crystal & symmetry & method & calculated density [g/cm³] & average nearest-neighbor distance ⟨d$_{NN}$⟩ [Å] & lattice constant a [Å] & b [Å] & cell parameter along the c axis [Å] & mean nearest-neighbour (NN) distance of silicon for a coordination number of 4 [Å] \\
\hline
SnSi$_9$ & Imm2 & DFT-r2SCAN & 2.885 & 2.374 & 3.921 & 19.63 & 5.555 & 2.390 \\